Calculations on wurtzite AlN co-doped with Zn (8.33% of cation sites) and Zr (8.33% of cation sites) ((0001)-oriented film at -2% biaxial strain, single Al40Zn4Zr4N48 special quasirandom structure) with r²SCAN+rVV10 (remark: not checked against measurements) yield a cell length a of 3.101 Å and a c-axis lattice constant of 5.082 Å.